Simulation summary

Calculations on WSi₂ in Fm3̄m with DFT (PBE) (remark: doubtful: it includes the strain energy of another functional's geometry) yield an energy relative to the P6222 structure of 817.8 meV/atom.